First-principles data

- Hg3SbI3 (Pm, No. 6): r2SCAN r2SCAN gap without the coupling 0.68 eV
- Tl3Mn2I8 (C2/m, No. 12): r²SCAN+U+rVV10 states at Fermi level with spin-orbit coupling 0.33 per eV per atom
- Cr2Se2IBr (Pmm2, No. 25): HSE06 calculated band gap 0.96 eV
- ScMnFeC2 (I-4m2, No. 119): r2SCAN states at the Fermi level per eV per atom of its element (Sc 3d) 0.41, states at the Fermi level per eV per atom of its element (Mn 3d) 0.46, states at the Fermi level per eV per atom of its element (Fe 3d) 0.50, states at the Fermi level per eV per atom of its element (C 2p) 0.10
- Y3RuGa (Fmmm): r2SCAN interband ε2 (3 eV) 16, interband ε2 (5 eV) 8.1
- BaZnO2 (R-3m): HSE06 calculated least direct gap 4.59 eV, calculated band gap with spin-orbit coupling 3.86 eV
- KFeRhCl6 (P312, No. 149): r²SCAN+U+rVV10 shifted to the HSE06 gap calculated onset above band gap 0.03 eV, onset of direct absorption at 10 per μm 3.12 eV, direct absorption at 589 nm 0.00 per μm, efficiency of an ideal solar cell 0.5 μm thick by direct absorption 8.4 %
- ZrAsTe (Immm): r2SCAN elastic constant (C44) 37.5 GPa, elastic constant (C55) 85.6 GPa, elastic constant (C66) 35.0 GPa
- Ca4PdAgAu2 (R-3m, No. 166): r2SCAN energy of formation -0.65 eV/atom
- Y2Mn2B2C (C2/m): r2SCAN states at the Fermi level 0.44 per eV per atom
- RbInGa2Cl8 (P-3, No. 147): r²SCAN+SOC r2SCAN gap with the coupling 3.90 eV
- VW4Se10 (R3m, No. 160): r²SCAN+rVV10 volume 20.7 Å³/atom
- LiPbSeI (R3m, No. 160): r²SCAN+rVV10 shifted to the HSE06 gap refractive index at long wavelengths 2.69, electronic permittivity 7.21, refractive index at 589 nm 2.96, birefringence at long wavelengths 0.027, birefringence at 589 nm 0.044, onset of direct absorption at 1 per μm 2.50 eV
- Ta4GeB3 (P63/mmc, No. 194): r2SCAN mean Bader basin volume (Ta) 12.9 Å³, mean Bader basin volume (Ge) 19.4 Å³, mean Bader basin volume (B) 12.0 Å³
- CaMn5P3 (Cmcm): r2SCAN electrons per atom (filled shells, Mn 3d) 5.8, band centre from the Fermi level (filled shells, Mn 3d) -2.85 eV, electrons per atom (filled shells, P 3p) 4.2, band centre from the Fermi level (filled shells, P 3p) -4.53 eV
- Ba2PmAg5S6 (C2/m): HSE06 (remark: 4f levels left out) calculated least direct gap 2.32 eV
- Sr2Rh2ZnIn (Ibam): r2SCAN field gradient Vzz (Zn) 0.56 ×10²¹ V/m², field gradient's asymmetry (Zn) 0.00, quadrupole coupling size (Zn) 1.67 MHz, highest NQR line (Zn) 0.500 MHz, field gradient Vzz (In) 2.08 ×10²¹ V/m², field gradient's asymmetry (In) 0.55
- BYNO (C2/m, No. 12): r²SCAN shifted to the HSE06 gap onset of direct absorption at 1 per μm 4.82 eV, calculated onset above band gap 0.23 eV, onset of direct absorption at 10 per μm 5.00 eV, direct absorption at 589 nm 0.00 per μm, efficiency of an ideal solar cell 0.5 μm thick by direct absorption 0.0 %
- ScNiRhZn (F-43m, No. 216): r2SCAN interband ε2 (3 eV) 13, interband ε2 (5 eV) 11
- AcCuCl4 (I41/a, No. 88): HSE06 calculated band gap 4.51 eV
- Ra2YbAmO6 (Fm-3m, No. 225): r²SCAN shifted to the HSE06 gap onset of direct absorption at 10 per μm 4.28 eV, direct absorption at 589 nm 0.00 per μm, efficiency of an ideal solar cell 0.5 μm thick by direct absorption 2.7 %
- Sc4AsTe3 (I4/mmm, No. 139): r2SCAN mean Bader charge (Sc) 1.55 e, mean Bader charge (As) -1.90 e, mean Bader charge (Te) -1.44 e
- antifluorite magnesium plumbide: r2SCAN calculated least direct gap slope with log volume -5.52 eV, hydrostatic bulk modulus 42.2 GPa; vs measured: bulk modulus 38.6 GPa (Voigt average from measured stiffnesses)
- HgRuF5 (C2/c, No. 15): r²SCAN+rVV10 energy above hull 52 meV/atom, cohesive energy 3.43 eV/atom, density 7.07 g/cm³, formation energy with spin-orbit coupling -1.730 eV/atom
- CuBrCl3 (P-1, No. 2): r²SCAN+rVV10 interband ε2 (3 eV) 4.3, interband ε2 (5 eV) 0.73
- Y5Ru2Au (I4/mcm, No. 140): r2SCAN absorption of a small sphere in water (400 to 700 nm) 15 μm²/μm³, absorption of a small sphere in water (700 to 1350 nm) 4.3 μm²/μm³
- CaAgAu2 (Pmmn): r2SCAN plasma frequency 5.58 eV, rms Fermi velocity 9.01 ×10⁵ m/s, resistivity times mean free path 14.9 ×10⁻¹⁶ Ω m², lowest plasma frequency 5.21 eV, highest plasma frequency 6.05 eV, resistivity times mean free path along best axis 13.2 ×10⁻¹⁶ Ω m²
- RbTlGeOS2 (C2/m, No. 12): r²SCAN+rVV10 shifted to the HSE06 gap refractive index at 589 nm (along b) 2.19, refractive index at 589 nm (nearly perpendicular to the ab plane) 2.22, refractive index at 589 nm (at 4° from a) 2.37
- CaZrCu2 (P4/mmm, No. 123): r2SCAN field gradient Vzz (Ca) -2.83 ×10²¹ V/m², field gradient's asymmetry (Ca) 0.00, quadrupole coupling size (Ca) 2.79 MHz, highest NQR line (Ca) 0.599 MHz, field gradient Vzz (Zr) 6.88 ×10²¹ V/m², field gradient's asymmetry (Zr) 0.00
- Fe6Ga5 (C2/m, No. 12): r2SCAN states at the Fermi level per eV per atom of its element (Fe 3d) 0.54, states at the Fermi level per eV per atom of its element (Ga 4s) 0.036, states at the Fermi level per eV per atom of its element (Ga 4p) 0.17
- K2CaMgSb2 (P-4m2, No. 115): r²SCAN+SOC r2SCAN gap with the coupling 1.70 eV
- Co3O3(PO4) (R3m): r²SCAN+U volume 11.1 Å³/atom